* W2CoNi in Pmm2, No. 25: r²SCAN lowest optical phonon frequency at Γ (imaginary shown as negative) 65.65 cm-1
* Co4NiPtGa6 in I4/mmm: r²SCAN E_f -0.26 eV atom⁻¹
* CsRb5Cl2Br4 in C2/m, No. 12: GGA-PBEsol directional harmonic mean hole mass ⟨1/mh*⟩⁻¹ 1.653 m0, Voigt–Reuss–Hill shear modulus 7.07 GPa, E_VRH 18.20 GPa, highest zone-center phonon frequency of the computed cell 114.0 cm-1, mixing enthalpy with respect to Immm Cs3ClBr2 and Immm Rb3ClBr2 2.146 meV per atom, isotropic Poisson ratio (VRH) 0.287
* 33R-SiC in R3m, -0.5% biaxial strain in the (11-20) plane: GGA-PBEsol ε⊥ (normal to the (11-20) plane) 0.182 %